First-principles data

Calculations on silver aluminum selenide (AgAlSe₂) (space group P3m1, trigonal) (+1.5% uniaxial strain along [1-100], other dimensions held) with HSE yield a computed band gap Eg of 1.8 eV. Experiment gives unstrained AgAlSe2 (chalcopyrite, I-42d) a band gap of 2.55 eV. With r²SCAN+D3(BJ), we obtain for CuAu-ordered InCuS₂ (-0.5% biaxial strain in the (001) plane) a computed band gap Eg of 0.4 eV. In experiments on unstrained InCuS2 (chalcopyrite, I-42d), the band gap is 1.5 eV. Calculations on Ge3Se4O2 (space group P1) (+2.4% biaxial strain in the (010) plane) with DD-r²SCANH yield a computed band gap Eg of 2.5 eV. Calculations on strontium titanium fluoride (SrTiF₆) (space group Fm3̄m, cubic) with HSE12 yield a computed smallest direct gap of 7.820 eV. With PET-OMAD-S+D3(BJ) (machine-learned potential), we obtain for rhombohedral As₂Te₃ (+0.8% biaxial strain in the (0001) plane) an E_strain of 0.631 meV per atom and an avg. in-plane stress (+ = tension) of 0.453 GPa. With optB88-vdW, we obtain for α-W2C (space group P-3m1) a V/N of 13 A^3/atom. With GGA-PBEsol, we obtain for NaFeI4 (space group I-4) (remark: not the ground state) a conduction-band effective mass of 2.04 m0. Calculations on Hg₂Zn₂Se₂STe (space group Pm, monoclinic) with DFT-LDA yield a V/N of 25 A^3/atom. Calculations on Nb₂V₂CN₃ (space group Amm2, orthorhombic) with MACE-MPA-0 (machine-learned potential) yield a G_VRH of 119.8 GPa, an E_Hill of 320.3 GPa, a ν_VRH of 0.336, a polycrystalline P-wave velocity of 8.301 km/s, an isotropic aggregate VS of 4.125 km/s and an elastic Debye temperature θD of 638.2 K. Calculations on intermetallic Ru₅RhAl₆ (space group P4/mmm, tetragonal) with r²SCAN yield a density ρ of 8.044 g/cc, an avg. NN distance rNN of 2.576 angstrom, a cell parameter a of 2.981 angstrom, a cell parameter along the c axis of 17.89 angstrom and a mean distance d_avg of the 14 nearest atoms from the Rh site of 2.765 angstrom. Calculations on SnZnCu₂SeTe₃ (space group Cm, monoclinic) with r²SCAN-L yield a DOS within ~0.2 eV of EF of 0.069 states/eV per atom. With HSE06+D3(BJ), we obtain for Ga7AlS8 (space group P3m1) (+1% uniaxial strain along [11-20], other dimensions held) a computed smallest direct gap of 2.665 eV, an E_strain of 0.808 meV per atom and a uniaxial tensile stress (negative in compression) of 1.228 GPa. Calculations on sodium silver antimonide (Na₃Ag₃Sb₂) (space group R3̄m, rhombohedral) (-1% uniaxial strain along [0001]) with HSE yield a computed band gap Eg of 0.8 eV. Calculations on Rb2MnCl4Br2 (space group I4/mmm) with RS-DDH yield a computed band gap Eg of 2.3 eV. Calculations on Zn₄SSe₂Te (space group Pmm2, orthorhombic) (+2.4% shear strain between [100] and [010]) with GGA-PBEsol yield an E_strain of 0.750 meV per atom and a τ_shear of 0.439 GPa. With r²SCAN+rVV10, we obtain for mercury chromium fluoride (HgCrF₆) (space group R3̄, rhombohedral) an E_form of -2.3 eV per atom. With MACE-MPA-0+D3(BJ) (machine-learned potential), we obtain for rubidium sodium tantalum oxide (RbNaTa₂O₆) (space group Fm3̄m, cubic) a V/N of 13 A^3/atom. Calculations on MgZn3S2Se2 (space group Amm2) with DFT-LDA yield a V/N of 21 A^3/atom. With rVV10, we obtain for IBr₃ (space group P1̄, triclinic) (at 1 GPa) a min. optical phonon freq. at Γ (imag. as negative) of 41.16 cm-1. With DFT-LDA, we obtain for CoPd7 (space group Fm-3m) (remark: doubtful) a magnetization M of 0.5 Bohr magnetons per atom. Calculations on Ag₂BeGeS₄ (space group I4̄, tetragonal) with GGA-PBEsol (remark: without LO-TO splitting) yield a top zone-centre optical mode of 526 cm-1. With r²SCAN+D3(BJ), we obtain for Sr2OBr2 (space group Ibam) a computed band gap Eg of 4.0 eV. With DFT-LDA, we obtain for rhodium copper telluride (RhCuTe₄) (space group P2/m, monoclinic) (at 2 GPa) a DOS within ~0.2 eV of EF of 0.417 states/eV per atom. With PET-OMat-S (machine-learned potential), we obtain for Mg6AgGa2 (space group P-62m) an E_form of -0.2 eV per atom.